Computed values

NaHg2F8 (#12) / r²SCAN+rVV10 / maximum spin moment within an atomic sphere: 0.16 Bohr magnetons
MgCo2NiC (#123) / DFT (r2SCAN) / maximum spin moment within an atomic sphere: 1.35 Bohr magnetons / average spin splitting in the highest 1 eV of occupied states: 0.175 eV / average spin splitting within 1 eV above the conduction band minimum: 0.32 eV / largest transport spin polarization: 44 % / energy change from the most favourable altermagnetic order to the most favourable competing order: 27 meV per magnetic atom
AgPdV2S4 (P-3m1) / DFT (r2SCAN) / maximum spin moment within an atomic sphere: 0.50 Bohr magnetons
AgInF6 (#148) / DFT (r2SCAN) / maximum spin moment within an atomic sphere: 0.99 Bohr magnetons
RaNiF4 (#36) / r²SCAN+U / maximum spin moment within an atomic sphere: 1.72 Bohr magnetons / energy change from the most favourable altermagnetic order to the most favourable competing order: -16 meV per magnetic atom
MnFeAl12 (#38) / DFT (r2SCAN) / maximum spin moment within an atomic sphere: 1.01 Bohr magnetons
MnSO4 (#62) / r²SCAN+U / maximum spin moment within an atomic sphere: 4.22 Bohr magnetons / average spin splitting in the highest 1 eV of occupied states: 0.006 eV / average spin splitting within 1 eV above the conduction band minimum: 0.007 eV / energy change from the most favourable altermagnetic order to the most favourable competing order: 1.1 meV per magnetic atom; vs experiment: MnSO4 (orthorhombic, Cmcm): ordered moment = 4.8 μB (for Mn, 4.2 K)
C16H18Cu3N2O18P4 (#2) / r²SCAN+rVV10 / maximum spin moment within an atomic sphere: 0.70 Bohr magnetons
W2Cr3Mn (#166) / DFT (r2SCAN) / maximum spin moment within an atomic sphere: 2.53 Bohr magnetons
La3AlVS7 (#173) / DFT (r2SCAN) / maximum spin moment within an atomic sphere: 2.22 Bohr magnetons / average spin splitting in the highest 1 eV of occupied states: 0.004 eV / average spin splitting within 1 eV above the conduction band minimum: 0.005 eV / energy change from the most favourable altermagnetic order to the most favourable competing order: 0.0 meV per magnetic atom
FeRu5Al4 (#123) / DFT (r2SCAN) / maximum spin moment within an atomic sphere: 3.07 Bohr magnetons
BaMo3(BO3)4 (#5) / r²SCAN+U / maximum spin moment within an atomic sphere: 1.68 Bohr magnetons